Computed values

Task: estimate the DFT-PBEsol result for NbCo5 in Cmmm.
Answer: near-Fermi-level density of states (DOS, window half-width ≈ 0.2 eV) 1.095 states/eV per atom, spin polarization around the Fermi energy -39.86 %, G$_{Hill}$ 111.1 GPa, Young's modulus (Voigt–Reuss–Hill average) 288.1 GPa, maximum local spin moment 1.242 Bohr magnetons and Hill-averaged Poisson ratio 0.297

Task: estimate the PET-MAD-S 1.6 (machine-learned potential) result for BaAg$_3$In in I4mm.
Answer: formation energy -0.25 eV atom⁻¹